- vacant Al site near the interface of Si₃N₄ on both polar faces of Al₀.₂₅Ga₀.₇₅N, Al₀.₂₅Ga₀.₇₅N side of interface 1 (metal face (0001), against Si₃N₄), 5.8 Å deep, coordinated by 4 N: TASK (remark: one site in one model; one charge is only metastable; the defect moves or rebonds away from this site; the same calculation in HSE06 missed its lab check) (+4/+3) charge transition level above the VBM of Al₀.₂₅Ga₀.₇₅N -0.04 eV